Computed values

otherwise uncovered Si₀.₅Ge₀.₅(001)-2×1, commensurate with the silicon lattice at −2.0% strain, reaction SiH2* → SiH* + H* (decomposition of an adsorbed fragment; the group's H moves to a surface Si atom that is two bonds from its site) bridging the two atoms of one dimer (Si and Si), 2.36 nm² cell
functional: r2SCAN+rVV10
remark: one random arrangement of the alloy
zero-point energy difference between transition state and initial state: -0.09 eV
zero-point correction to ΔE_rxn: 0.00 eV

silanol-terminated SiO₂(101) in the α-cristobalite structure, α_OH = 4.9 OH/nm² (single silanols only), reaction O-Hf(NEtMe)2(OH)* + H2O → O-Hf(NEtMe)(OH)2* + HNEtMe (co-reactant's ligand exchange; following O-H* + Hf(NEtMe)4 → O-Hf(NEtMe)3* + HNEtMe and then O-Hf(NEtMe)3* + H2O → O-Hf(NEtMe)2(OH)* + HNEtMe; the grafted Hf is bonded to one O and one OH of the surface), 1.63 nm² cell
functional: r2SCAN+rVV10
ZPE shift of the forward reaction barrier, from the adsorbed state: -0.08 eV
zero-point vibrational energy (ZPVE) correction to the TS energy, relative to the separated reactants: 0.03 eV
ZPE contribution to the adsorption energy of the precursor state before reaction: 0.11 eV
zero-point vibrational contribution to the energy of reaction, from isolated reactants to isolated products: 0.07 eV

Ge(110):H, reaction Si3H8(g) + H* → Si2H5* + SiH4(g) (exchange with a surface group; the molecule's Si atom gives one of its own H atoms to the leaving group, and takes the surface's) at a surface Ge atom, 1.36 nm² cell
functional: r2SCAN+rVV10
ZPE shift of the forward reaction barrier, from the adsorbed state: -0.03 eV
zero-point vibrational energy (ZPVE) correction to the TS energy, relative to the separated reactants: -0.01 eV
ZPE contribution to the adsorption energy of the precursor state before reaction: 0.02 eV
zero-point vibrational contribution to the energy of reaction, from isolated reactants to isolated products: 0.00 eV

Si(100)-(2×1) passivated with one Cl per dimer atom (two per dimer), etch step (*Ge)2SiCl2 → the surface without it + SiCl2(g) (SiCl2 leaving; once the site has reacted with 1 Cl2; Ge in place of three of the site's Si neighbours), 1.18 nm² cell
functional: r2SCAN+rVV10
remark: includes the strain of a crowded layer; the saddle may be that of another motion
ΔZPE‡: -0.06 eV

hydroxylated m-HfO₂(-111), OH_t = 2.3 nm⁻² and OH_br = 2.3 nm⁻² (t = terminal, br = bridging), reaction O-H* + SiH3(NSi2H6) → O-SiH3* + disilazane (first ligand exchange), 1.31 nm² cell
functional: r2SCAN+rVV10
remark: a more strongly bound state lies off this path; other bonds change too
ZPE shift of the forward reaction barrier, from the adsorbed state: -0.09 eV

clean InAs(110), reaction Sb (adatom) + As (top layer) → Sb (top layer) + As (adatom) (an adatom's exchange into the top layer), 1.57 nm² cell
functional: r2SCAN+rVV10
zero-point energy difference between transition state and initial state: 0.00 eV
zero-point correction to ΔE_rxn: 0.00 eV

β-Si₃N₄(0001) with NH₂ and NH coverages of 6.0 and 6.0 nm⁻², etch step (*N)2(*NH)SiF + HF(g) + H2O(g) → (*N)2SiF2···*NH2 + H2O(g) (HF adding across the Si-N back bond (to *NH), with H2O as the proton's relay; biaxially strained by +4%), 1.62 nm² cell
functional: r2SCAN+rVV10
remark: the saddle covers only part of the step
zero-point energy term ΔZPE in the reaction barrier from the adsorbed state: -0.10 eV
zero-point vibrational energy (ZPVE) contribution to the transition state energy relative to isolated reactants: 0.08 eV

hydroxylated α-Al₂O₃(0001) surface (15.3 bridging OH nm⁻²), reaction O-SiMe3* + Al2Me6 → O-Al2Me5* + SiMe4 (inhibitor's displacement; following O-H* + SiMe3(NMe2) → O-SiMe3* + HNMe2; the grafted Si is bonded to one O of the surface), 1.37 nm² cell
functional: r2SCAN+rVV10
remark: crowded by its periodic images; other bonds change too
ZPE shift of the forward reaction barrier, from the adsorbed state: -0.03 eV
zero-point vibrational energy (ZPVE) correction to the TS energy, relative to the separated reactants: -0.03 eV

AlN(10-10) with each surface Al terminated by one F and each surface N by one H, etch step *AlF + *NH + HF(g) + H2O(g) → *AlF-F + *NH-H + H2O(g) (HF splitting its H-F bond over AlF and NH, with H2O as the proton's relay), 0.93 nm² cell
functional: r2SCAN+rVV10
zero-point energy term ΔZPE in the reaction barrier from the adsorbed state: -0.07 eV
zero-point vibrational energy (ZPVE) contribution to the transition state energy relative to isolated reactants: 0.11 eV
zero-point energy correction to the co-adsorption energy of the two reactant molecules: 0.18 eV
vibrational zero-point energy of the separated products relative to that of the separated reactants: 0.12 eV

otherwise H-covered Si(001)-2×1, reaction Cl* + H* → HCl(g) (recombinative desorption) at neighbouring atoms of two dimers in one row (Si-Cl and C-H), 2.36 nm² cell
functional: r2SCAN+rVV10
remark: other bonds change too; the saddle may be that of another motion; the surface rearranged as it relaxed
zero-point energy difference between transition state and initial state: -0.15 eV

α-AlF₃(11-20) surface, ligand transfer F* + HCl → Cl* + HF, which hands Cl to a top Al atom (originally bonded to 5 F), 1.39 nm² cell
functional: r2SCAN+rVV10
difference in zero-point energy between the transition state and the adsorbed state (TS minus adsorbed): -0.06 eV
ZPE correction to E_TS (referenced to separated reactants): 0.01 eV
zero-point energy contribution to the adsorption energy prior to reaction: 0.06 eV
difference in zero-point vibrational energy between the separated products and the separated reactants: 0.04 eV

bare Ru(0001), reaction Ru(EtCp)2 → C14H17Ru* + H* (dissociative adsorption), 1.01 nm² cell
functional: r2SCAN+rVV10
remark: crowded by its periodic images
ZPE shift of the forward reaction barrier, from the adsorbed state: -0.17 eV
zero-point vibrational energy (ZPVE) correction to the TS energy, relative to the separated reactants: -0.18 eV

(100) HfF₄ surface, ligand transfer F* + HCl → Cl* + HF, which hands Cl to a top Hf atom (originally bonded to 6 F), 1.52 nm² cell
functional: r2SCAN+rVV10
difference in zero-point energy between the transition state and the adsorbed state (TS minus adsorbed): -0.06 eV
ZPE correction to E_TS (referenced to separated reactants): 0.02 eV
zero-point energy contribution to the adsorption energy prior to reaction: 0.08 eV
difference in zero-point vibrational energy between the separated products and the separated reactants: 0.05 eV

GaAs (001) (clean, c(4x4) alpha phase), reaction Zn(CH3)2(g) → ZnCH3* + CH3* (dissociative adsorption; ZnCH3 goes to the Ga atom and CH3 to the As atom) at the two atoms of one dimer (bare Ga and bare As), the dimer is the middle one of its block, 1.28 nm² cell
functional: r2SCAN+rVV10
ZPE shift of the forward reaction barrier, from the adsorbed state: -0.02 eV
zero-point vibrational energy (ZPVE) correction to the TS energy, relative to the separated reactants: 0.01 eV
ZPE contribution to the adsorption energy of the precursor state before reaction: 0.02 eV
zero-point correction to ΔE_rxn, from the separated reactants to the product: 0.06 eV

amorphous InGaZnO₄ with a surface OH concentration of 6.9 per nm², reaction O-Ta(NMe2)4* + H2O → O-Ta(NMe2)3(OH)* + HNMe2 (co-reactant's ligand exchange; following O-H* + Ta(NMe2)5 → O-Ta(NMe2)4* + HNMe2; the grafted Ta is bonded to two O of the surface), 1.16 nm² cell
functional: r2SCAN+rVV10
remark: one patch of a glass that a learned potential made
ZPE shift of the forward reaction barrier, from the adsorbed state: -0.08 eV
zero-point vibrational energy (ZPVE) correction to the TS energy, relative to the separated reactants: 0.04 eV
ZPE contribution to the adsorption energy of the precursor state before reaction: 0.12 eV
zero-point vibrational contribution to the energy of reaction, from isolated reactants to isolated products: 0.06 eV